First-principles data

Formula	Symmetry	System	Method	Surface energy [J/m^2]
Sr3PbTe4	P4/mmm	(110) surface, 6.6 Å film	r2SCAN+rVV10	0.4
SrZnOTe(100)	Cmc2₁	film thickness 8.5 Å	PBEsol	0.5
thorium nitride chloride(100)	P4/nmm	film thickness 12.1 Å	optPBE-vdW	1.0
MgVN₂(10-10)	R-3m	film thickness 4.2 Å	SevenNet-0 (machine-learned potential)	2.3